DFT results

Mn2TaAl (P4/mmm) by r²SCAN -> calculated electronic band gap Eg with SOC included 0.00 eV
CaY5Bi6 (C2/m) by r2SCAN+rVV10 -> rigidity modulus 29.6 GPa, tensile modulus 75.5 GPa, Poisson coefficient 0.27, mass density 7.64 g cm⁻³, hydrostatic bulk modulus 55.7 GPa, universal anisotropy factor AU 1.8
PtCuSi (F-43m) by r²SCAN -> N(EF) with SOC 0.40 per eV per atom, E_coh with spin-orbit coupling 4.95 eV/atom
SnF3 (C2/c) by r²SCAN -> elastic stiffness C46 14.9 GPa
Rb2KMoF6 (Fm-3m) by r2SCAN+U -> n(F 2p) per atom summed over filled states 5.7, mean energy of the filled fluorine 2p states measured from the valence band edge -4.17 eV
RhPt2Cu (P4/mmm) by r²SCAN -> Rh local moment 1.11 Bohr magnetons, Pt local moment 0.35 Bohr magnetons, Cu local moment 0.08 Bohr magnetons
MgAs4 (P41212) by r²SCAN -> elastic stiffness C11 78.9 GPa, elastic stiffness C12 36.4 GPa, elastic stiffness C13 29.0 GPa, elastic stiffness C33 96.2 GPa, elastic stiffness C44 31.6 GPa, elastic stiffness C66 39.8 GPa
SrPt3O4 (Pm-3n) by r²SCAN -> B0 199 GPa
SrLaB12 (Fm-3m) by r²SCAN -> ε″ (interband, 0.5 eV) 36, ε″ (interband, 0.75 eV) 6.6, ε″ (interband, 1 eV) 2.3, ε″ (interband, 1.25 eV) 1.1, ε″ (interband, 1.5 eV) 0.68, ε″ (interband, 2 eV) 0.83
cobalt(II) selenide (P-3m1) by r2SCAN+rVV10 shifted to the HSE06 gap -> calculated absorption threshold measured from the band-gap energy 0.06 eV, optical absorption edge at 10 μm⁻¹ (direct transitions only) 2.16 eV, optical absorption coefficient for vertical transitions at a wavelength of 589 nm 3.1 per μm, ideal solar cell efficiency η (thickness L = 0.5 μm, direct absorption) 21.4 %
SrGa2Cl8 (P2/c) by r2SCAN+rVV10 -> n(Ga 4s) per atom summed over filled states 0.8, mean energy of the filled gallium 4s states measured from the valence band edge -7.54 eV, n(Ga 4p) per atom summed over filled states 1.5, n(Cl 3p) per atom summed over filled states 5.5, mean energy of the filled chlorine 3p states measured from the valence band edge -1.28 eV
FrCeS2 (R-3m) by r2SCAN+rVV10 -> electron effective mass for density of states calculations 0.90 m₀, effective density of states in the conduction band at room temperature 2.1e+19 per cm³, energy of the next same-spin conduction band above the lowest conduction band 0.22 eV, separation between Ec↑ and Ec↓ 0.12 eV, hole mass 38 m₀, valence band DOS mass 21 m₀